grain-boundary diffusion of Al in the fcc Ir Σ5 (001) twist boundary; r2SCAN (remark: this method missed its lab check); solute segregation energy from the preferred site in bulk iridium (negative for binding): -0.20 eV